Calculated properties

## Al4Ca in No. 139, N(i) defect
LAK + defect scattering theory results
remark: not checked against measurements
residual resistivity in the dilute limit (averaged over directions): 33.8 μΩ cm per at.%

## dissociative electron attachment to gas-phase MoBr2(CO)2 yielding MoBr(CO)2⁻ + Br
ωB97M-V//ωB97X-D3(BJ) results
remark: not checked against measurements
thermochemical threshold energy at 0 K: 1.00 eV

## beta-silicon nitride, Va(N)–C(Si) pair, charge +3, Cs symmetry, local vibrational mode: the highest of 2, mainly a stretch of N-C
PBEsol at r2SCAN's lattice results
harmonic wavenumber: 1296 cm-1

## ScCuSi in Pnma, r2SCAN structure, axes b < a < c
HSE06 + Boltzmann transport with a constant relaxation time results
remark: the same calculation in r2SCAN missed its lab check on Hall coefficients for a constant mean free path
ordinary weak-field Hall coefficient at 295 K (negative if electron-like) (field along a): 11.8 ×10⁻¹⁰ m³/C
ordinary weak-field Hall coefficient at 295 K (negative if electron-like) (field along b): -0.122 ×10⁻¹⁰ m³/C
ordinary weak-field Hall coefficient at 295 K (negative if electron-like) (field along c): 32.8 ×10⁻¹⁰ m³/C
ordinary weak-field Hall coefficient at 295 K (negative if electron-like) (averaged over directions): 14.8 ×10⁻¹⁰ m³/C

## outward hydrogen transport at the MoSi2(112) surface (tetragonal phase, Si termination), the most weakly bound atom of an adsorbed layer of 9.7 H atoms/nm² (8 per cell), with the others left on the surface, from its most stable site 2.15 to 4.3 Å deep to that up to 2.15 Å deep, no tunneling
r2SCAN+rVV10 + harmonic transition-state theory on rescaled rev-vdW-DF2 geometries and vibrations results
remark: not checked against measurements; a lower minimum on the inner side makes the barrier from there higher
log10 of the rate constant in s⁻¹ (200 °C): 11.3
log10 of the rate constant in s⁻¹ (300 °C): 11.7
log10 of the rate constant in s⁻¹ (400 °C): 11.9

## a single Ir adatom on one layer of pseudomorphic Ir on Cu(111)
r2SCAN+rVV10 results
remark: the added element's arrangement is assumed
distance to the nearest Ir atom (at the easiest hop's saddle): 2.46 Å
height above the clean surface's outermost atom (at the easiest hop's saddle): 2.09 Å
Bader charge (at the easiest hop's saddle): -0.02 e
magnitude of its Hirshfeld spin moment (at the easiest hop's saddle): 0.00 μB

## gas-phase reaction AsH2(NH2) → AsH2 + NH2
a collision-limit estimate on ωB97M(2)//PBE0-D3(BJ) results
remark: not checked against measurements
log10 of an upper bound on the high-pressure rate constant in s⁻¹ (200 °C): -12.6
log10 of an upper bound on the high-pressure rate constant in s⁻¹ (300 °C): -7.4
log10 of an upper bound on the high-pressure rate constant in s⁻¹ (400 °C): -3.7

## cyclo[CCCHCHCHCH] adsorbed on Mo/N-terminated β-Mo2N(001)
r2SCAN+rVV10//rev-vdW-DF2 results
remark: the same calculation in rev-vdW-DF2 missed its lab check
formation energy (against CH4(g) and H2(g)): 5.92 eV

## substitutional Y on the Ru site in amorphous Ru50Ta50, average over sites
RPBE on r2SCAN geometries results
remark: not checked against measurements; a learned potential made the glass; only 2 sites gave a value; sites were chosen for an easy hop of the host's atom
binding energy to a neighbouring Ru vacancy (positive if they attract): 0.96 eV

## N out-diffusion at the stepped Ir(211) surface, 1.4 N atoms/nm², from the most stable subsurface site within 2.15 Å of the surface to the most stable surface site
RPBE + harmonic transition-state theory on rescaled rev-vdW-DF2 geometries and vibrations results
log10 of the rate constant in s⁻¹ (200 °C): 11.8
log10 of the rate constant in s⁻¹ (300 °C): 12.1
log10 of the rate constant in s⁻¹ (400 °C): 12.2

## gas-phase ion-pair formation e⁻ + RhCp(NCMe) → Rh(NCMe)⁺ (rearranged) + Cp⁻ + e⁻, NCMe: acetonitrile
ωB97M-V//ωB97X-D3(BJ) results
remark: not checked against measurements
thermochemical threshold energy at 0 K: 7.29 eV

## antipolar orthorhombic (Pbca) ZrO2 with Ge on 6.25% of the cation sites, clamped to the polar phase's (001) plane at 0% biaxial strain, in its own lowest orientation, one quasi-random Zr30Ge2O64 cell
HSE06 on r2SCAN+rVV10 geometries results
remark: not checked against measurements
energy relative to the polar Pca21 film: 36.5 meV per formula unit

## Ge-Ge bond-breaking step in germanium etching by aqueous F⁻ (cluster model GeH2(OH)-GeH3), microsolvated by 3 extra waters, 1 mol/L etchant, associative route
LC-ωPBE-D3(BJ)/SMD//B3LYP-D4 results
remark: this method missed its lab check
Gibbs energy of the reactant complex relative to the separated reactants (25 °C): 32.2 kJ/mol
Gibbs energy of the first intermediate relative to the separated reactants (adduct, 25 °C): 55.2 kJ/mol
Gibbs energy of the second transition state relative to the separated reactants (Ge-Ge breaks, 25 °C): 136.3 kJ/mol
Gibbs energy of the second intermediate relative to the separated reactants (with the bond broken and a new group on the center, 25 °C): 130.7 kJ/mol
Gibbs energy of the third intermediate relative to the separated reactants (with the bond broken and a new group on the center, 25 °C): 135.4 kJ/mol
Gibbs energy of the fourth transition state relative to the separated reactants (H transfer, 25 °C): 141.2 kJ/mol

## zero-bias MIM junction of FE Hf0.5Zr0.5O2(111) (Pca2_1) with Ru(0001) on both sides, 6 cation planes thick, ordered alloy, hcp Ru strained to fit the film, abrupt single-domain model, polarization counted from cubic fluorite, polarized from bottom to top, with one added H atom just under cation plane 2 from the bottom (by its place in the cubic fluorite), one per 45 Å², neutral cell
PBEsol with a finer k-mesh on r2SCAN+rVV10 geometries results
remark: not checked against measurements
formation energy of the added H (relative to H2 at 0 K, uncorrected): 0.36 eV

## gas-phase dissociation pyrrole → C4H4N (SMILES C1=C[N]C=C1) + H
ωB97M-V//ωB97X-D3(BJ) results
remark: not checked against measurements
bond dissociation energy at 0 K: 4.04 eV

## a rearranged form of fluorinated β-Ga2O3(010), with terminal F and bridging F, after adsorbing 1.5 HF per nm², 1.37 nm² cell
RPBE//r2SCAN+rVV10 results
remark: a rebuilt layer, which a real surface needn't reach
shift of the vacuum level from the unmodified surface (against the potential deep in the slab): -0.23 eV

## wurtzite AlN doped with 33.3% In on the cation sites, (0001) epitaxial film, -1% biaxial strain, alloy modeled by one Al32In16N48 SQS
r2SCAN+rVV10 results
mean Bader charge of Al: 2.50 e
mean Bader charge of In: 1.55 e
mean Bader charge of N: -2.18 e

## gaseous TiBr4, name: titanium tetrabromide
ωB97M-V without VV10//ωB97X-D3(BJ) results
remark: not checked against measurements
mean static electronic polarizability: 18.6 Å³

## reaction HfO(OH)⁺(g) → HfO(g) + OH⁺(g)
ωB97M-V//ωB97X-D3(BJ) results
remark: not checked against measurements
dissociation energy at 0 K: 10.35 eV

## neutral He atom interacting with a neutral Ge atom in vacuum, lowest state found, impact parameter b = 0, vs. Ecm
scalar-relativistic MP2 results
remark: not checked against measurements
distance of closest approach (at 1000 eV): 0.2293 Å
distance of closest approach (at 3000 eV): 0.1299 Å

## non-crystalline Ga-Zn oxide of metal composition Ga:Zn = 5:1, O atom (bonded to 3 Ga; 2.90 Å from the defect) at an O vacancy holding two H (charge 0; as two H on metals; the missing O was bonded to 3 Ga; nearest metals Ga at 1.6 Å, Ga at 2.0 Å, Ga at 2.1 Å, Ga at 3.5 Å and Ga at 3.5 Å)
LAK on r2SCAN geometries results
remark: such values missed their lab check; a learned potential made the glass
quadrupole coupling C_Q of ¹⁷O: 3.00 MHz

## tetragonal lead titanium oxide, W(i) defect
r²SCAN results
remark: the guest may have taken a host atom's site; this charge state isn't settled
distance from the W atom to its nearest neighbour, O (charge +6): 1.77 Å
distance from the W atom to its nearest neighbour, O (charge +5): 1.77 Å
distance from the W atom to its nearest neighbour, O (charge +3): 1.77 Å

## CCC(ads) → C2(ads) + C(ads) on mixed-terminated (Al/Co) CoAl(110)
r2SCAN+rVV10//rev-vdW-DF2 results
remark: not checked against measurements; the energy of spin polarization is rev-vdW-DF2's; the program warned about an electronic state; the slab's lower magnetic state isn't used
reaction energy (each species adsorbed separately): 0.11 eV

## the gas-phase dissociation AlH(NiPr2) → AlH + NiPr2
B2GP-PLYP-D3(BJ)//ωB97X-D3(BJ) results
remark: not checked against measurements
bond dissociation energy at 0 K: 2.49 eV